- hydroxylated monoclinic ZrO2(-111), with 4.5 bridging OH per nm², C atom (bonded to H and 2 N) of intact adsorbed imidazole, coverage 0.75 per nm²: HSE06 ΔSCF on r2SCAN+rVV10 geometries (remark: its lab check passed, but had no case like this) core-level C 1s binding energy (from the vacuum level of the adsorbate-free surface, calibrated to one measured line) 291.67 eV
- amorphous SiO2 of low density, reaction Si-O + HCl → Si-Cl + H-O of one molecule with one Si-O bond, at one 1.62 Å bond picked as typical, with the attacked Si bonded to 4 O, and the leaving O to 2 Si at an angle of 129° to the bond: transition-state theory on r2SCAN+rVV10 (remark: not checked against measurements; the glass is a bond-switching model; may be several orders of magnitude too high; no tunnelling or back reaction) log10 of the rate constant in s⁻¹ (once the molecule is beside the bond, 25 °C) -20.8, log10 of the rate per bond in s⁻¹ (in equilibrium with the gas at 1 bar, 25 °C) -23.1
- hydroxylated β-Ga2O3(010) with 5.8 terminal and 5.8 bridging OH per nm², etch step *Ga + *OH + HF(g) + NH3(g) → *Ga-F + H2O(g) + NH3(g) (HF turning OH into H2O, with NH3 as the proton's relay), simulation cell of 1.37 nm²: HSE06-D3(BJ)//r2SCAN+rVV10 theoretical gap of the thin slab with its surface states (before the step) 4.62 eV, highest occupied level of the slab (before the step, relative to vacuum) -7.80 eV, lowest unoccupied level of the slab (before the step, relative to vacuum) -3.18 eV, theoretical gap of the thin slab with its surface states (after the step, with any gaseous product gone) 4.56 eV, highest occupied level of the slab (after the step, with any gaseous product gone, relative to vacuum) -8.12 eV, lowest unoccupied level of the slab (after the step, with any gaseous product gone, relative to vacuum) -3.56 eV
- the reaction Zr(CH3O)(MeCp)* → Zr(CH3O)* + (MeCp)* on Si-terminated ZrSi2(021) (axes c < a < b): harmonic transition-state theory on optB88-vdW//rev-vdW-DF2 (remark: the same calculation in rev-vdW-DF2 missed its lab check on barriers; close to its periodic image, so may depend on the cell's size; the barrier may be too low, as DFT didn't follow the whole path; a much lower path may exist) log10 of the forward rate constant in s⁻¹ (200 °C) -5.7, log10 of the forward rate constant in s⁻¹ (300 °C) -2.2, log10 of the forward rate constant in s⁻¹ (400 °C) 0.2, log10 of the backward rate constant in s⁻¹ (300 °C, per site at unit coverages) 5.7
- interstitial Na near the interface of HfO2/SiO2 on Si(001) (model 2), 2.8 Å into the amorphous SiO2 from interface 3, the second interface of SiO2 with HfO2, bonded to 2 O at charge +1: HSE06 (remark: one site in one model; shallow levels aren't counted) stable charge across the gap of Si 1 e
- Al(111) (clean surface), Al atom (in C2H6Al; bonded to 2 C, and to 2 Al of the surface) of the adsorbed product of the step AlHMe2 → AlMe2* + H*, adsorbed at an areal density of 0.91/nm²: r2SCAN on r2SCAN+rVV10 geometries (remark: the product may have lower forms) Bader charge of Al (ground state) 1.62 e, Bader charge of Al (with the core hole, counting its charge) 0.55 e, adsorbate's gain of Bader electrons with the core hole (which overstates the charge transfer) 1.74
- interstitial oxygen near the interface between amorphous Al2O3 and the underlying amorphous In3GaZn2O8, 7.3 Å deep in amorphous In3GaZn2O8 measured from interface 2, +2 state with 1 In, 1 O and 1 Zn neighbours, -2 state with 2 In and 2 Zn neighbours: HSE06 (remark: one site in one model; this method missed its lab check) isotropic O-17 hyperfine coupling of the atom with the most spin (charge state +1) -55.2 MHz
- amorphous In-Ga-Zn-O (In:Ga:Zn = 4:1:1), In atom (bonded to 5 O at 2.04 to 2.54 Å), quenched structure 7, no defects: HSE06 on r2SCAN geometries (remark: such values missed their lab check, which had only other elements; a learned potential made the glass) quadrupole coupling C_Q of ¹¹⁵In 182 MHz
- Cu(hfac)2 adsorbed on Al/Cu-terminated η2-CuAl(001) (axes b < c < a), hfac: hexafluoroacetylacetonate: r2SCAN+rVV10//rev-vdW-DF2 (remark: the same calculation in rev-vdW-DF2 missed its lab check on binding energies) harmonic free energy of adsorption at 10 Pa (200 °C) -3.93 eV, harmonic free energy of adsorption at 10 Pa (300 °C) -3.62 eV, harmonic free energy of adsorption at 10 Pa (400 °C) -3.30 eV
- amorphous InGaZnO4 surface with 6.9 OH groups per nm², band of the bend of OH bonded to Ga and In (mixed with the Al-O stretch of O bonded to Al and two Zn; the 3rd highest in wavenumber of 3 such; one mode per cell) at the reacting site after the step O-H* + O-AlCl2* → (O)2AlCl* + HCl (earlier: AlCl3 monomer binds at O-H and loses Cl as HCl), in-plane cell area of 1.2 nm²: PBEsol (remark: such values missed their lab check in r2SCAN+rVV10; one small patch, and a learned potential made the glass; other bonds also changed, which the equation doesn't show; the product may have lower forms) harmonic wavenumber 785 cm-1
- gaseous Mg(NHMe)(NEtMe), name: (ethylmethylamido)(methylamido)magnesium: ωB97X-D3(BJ) shortest Mg-N distance (center to ligand) 1.895 Å, longest Mg-N distance (center to ligand) 1.902 Å, N-Mg-N angle 177 degrees
- gaseous SiHMeCl2, name: dichloro(methyl)silane: G0W0@ωB97X-D3(BJ)//ωB97X-D3(BJ) binding energy of occupied level 7 (counted from the highest, with levels of like energy grouped) 17.7 eV